Simulation summary

With HISS+SOC, we obtain for In6Al2PtO8 in Fm-3m, #225 a ν (Hill average) of 0.310, a polycrystalline longitudinal elastic wave velocity v_l of 5.892 km s⁻¹, a polycrystalline transverse sound velocity of 3.092 km s⁻¹ and a Debye temperature (elastic) of 425.4 K.

Calculations on the Sc3Sb2S (11-20) surface in P-3m1, #164 (5.9 Å thick layer) with r²SCAN yield a workfunction of 4.0 eV.